Computed values

With r2SCAN, we obtain for monoclinic In2Al2NAs3 [Cm] a calculated density of 5.014 g cm⁻³, a mean nearest-neighbor separation of 2.287 Å, an a of 13.29 Å, a lattice parameter b of 3.870 Å, a lattice constant c of 6.852 Å and a ∠(a, c) of the conventional cell of 101.1 degrees.

Calculations on monoclinic GeCdSn2SbAs3 [Cm] with r2SCAN yield a calculated density of 5.419 g cm⁻³, a mean nearest-neighbor separation of 2.596 Å, an a of 8.549 Å, a lattice parameter b of 8.520 Å, a lattice constant c of 7.289 Å and a ∠(a, c) of the conventional cell of 117.4 degrees.

With r2SCAN, we obtain for tetragonal BaBiO2Cl [I4mm] a calculated density of 6.306 g cm⁻³, a mean nearest-neighbor separation of 2.514 Å, an a of 4.029 Å, a lattice constant c of 13.43 Å and a ⟨d_NN⟩ (Cl site, 20-fold coordination) of 3.784 Å.

Calculations on BaSrZn4 [Immm] with r2SCAN yield a calculated density of 5.060 g cm⁻³, a mean nearest-neighbor separation of 2.879 Å, an a of 4.563 Å, a lattice parameter b of 7.863 Å, a lattice constant c of 8.899 Å and a ⟨d_NN⟩ (Zn site, 3-fold coordination) of 2.629 Å.

Calculations on Ta2Ru2CN3 [Pmm2] with r2SCAN yield a calculated density of 12.44 g cm⁻³, a mean nearest-neighbor separation of 2.163 Å, an a of 2.914 Å, a lattice parameter b of 5.679 Å, a lattice constant c of 4.985 Å and a ⟨d_NN⟩ (Ru site, 6-fold coordination) of 2.213 Å.

Calculations on orthorhombic ordered AlP0.2As0.4Sb0.4 [Imm2] with r2SCAN yield a calculated density of 3.745 g cm⁻³, a mean nearest-neighbor separation of 2.471 Å, an a of 4.125 Å, a lattice parameter b of 20.60 Å, a lattice constant c of 5.838 Å and a ⟨d_NN⟩ (Al site, 4-fold coordination) of 2.529 Å.

Calculations on orthorhombic VCo3Ga2 [Cmmm] with r2SCAN yield a calculated density of 8.666 g cm⁻³, a mean nearest-neighbor separation of 2.435 Å and an average distance between V and its 14 nearest neighbours of 2.626 Å.

Calculations on tetragonal Sc2NbSi2 [P4/mbm] with r2SCAN yield a calculated density of 4.422 g cm⁻³, a mean nearest-neighbor separation of 2.609 Å, an a of 6.893 Å, a lattice constant c of 3.778 Å and a ⟨d_NN⟩ (Sc site, 6-fold coordination) of 2.788 Å.